r2SCAN gives IrAl8 (I4/mmm) an enthalpy of formation of -0.24 eV per atom. PET-OMat-S (machine-learned potential) predicts that Ti3VTe6 (R-3) has an enthalpy of formation of -0.65 eV per atom. PET-OMat-S (machine-learned potential) predicts that LiAlS2 (lithium aluminum disulfide) (I-42d) has an enthalpy of formation of -1.30 eV per atom. SevenNet-0 (machine-learned potential) predicts that RuAl2B2 (P4/mbm) has an enthalpy of formation of -0.34 eV per atom.